DFT results

Within SevenNet-l3i5 (machine-learned potential), the Fe-Pt-Ni compound FePt2Ni4 [R-3m] is found to have a V/N of 12.7 Å^3/atom.